With TM, we obtain for neutral antisite Ti on the Hf sublattice (Ti_Hf) in intermetallic Hf2TiPt9 in #123 (supercell size: 24 atoms) a density of states within about 0.4 eV of the Fermi level of 0.507 states/eV per atom. Calculations on the (110) facet of intermetallic V3Al in #123 (4.3 Å thin film) with DFT (PBEsol) yield a work function of 4.76 eV.